Task: estimate the r2SCANh result for the bismuth arsenide BiAs (space group R3m).
Answer: formation energy -0.02 eV per atom

Q: What does DD-r2SCANH with spin-orbit coupling give for epsilon-Ag<sub>2</sub>O<sub>11</sub>V<sub>4</sub>?
A: The excess of the least direct gap over the band gap by DD-r2SCANH is 0.18 eV.

Task: estimate the r2SCAN+DMFT at 600 K with a fixed double counting, paramagnetic result for the Sc-Co-Ru compound Sc<sub>4</sub>Co<sub>3</sub>Ru (space group P4/mmm) (double counting: fixed, kelvin: 600).
Answer: paramagnet's gap by DMFT 0.0 eV, mass enhancement by DMFT 1.25, electronic heat capacity coefficient γ by DMFT, per formula unit 10.5 mJ/(mol K²), paramagnet's largest lasting local moment along one axis by DMFT 0.14 μB and largest instantaneous local moment along one axis by DMFT 1.38 μB

Q: What does G0W0@r2SCAN (with r2SCAN's spin-orbit coupling added) give for the cadmium zinc telluride CdZnTe<sub>2</sub> (space group P-4m2)?
A: The calculated least direct gap by G0W0 with spin-orbit coupling is 1.80 eV and the calculated excess of the least direct gap over the band gap by G0W0 with spin-orbit coupling is 0.00 eV.

Task: estimate the r2SCAN+U result for Pt2CrTaO8 (space group Immm).
Answer: largest atomic moment 2.42 μB, magnetisation 0.00 T and lead of parallel spins over the best other order -9 meV per magnetic atom

Q: What does DFT-HSE06 give for the lutetium copper sulfide LuCuS<sub>2</sub> (space group P3m1)?
A: The calculated least direct gap is 3.12 eV, the calculated band gap with spin-orbit coupling is 2.53 eV, the density is 6.31 g/cm³ and the energy above competing phases is -17 meV/atom.

Q: What does r2SCAN+rVV10 give for the (110) facet of Ba-Tl compound BaTl<sub>8</sub> (space group I4/mmm) (remark: perhaps lowered by a distortion)?
A: The surface energy is 0.54 J/m².

Q: What does learned potential, on a structure that it relaxed and DFT didn't give for the (001) facet of Zr-Co-Ni compound Zr<sub>5</sub>Co<sub>4</sub>Ni (space group P4/mmm) (slab: large)?
A: The adsorption energy of O by a learned potential, on a structure that it relaxed and DFT didn't is -3.71 eV.